[DFT (PBEsol)] L10 CoPt: frequency of the lowest Γ-point optical mode (negative values denote imaginary frequencies) = 162.2 cm⁻¹
[PET-OMat-S (machine-learned potential)] rhombohedral Al4NPSb2 (space group R3m): frequency of the lowest Γ-point optical mode (negative values denote imaginary frequencies) = 33.65 cm⁻¹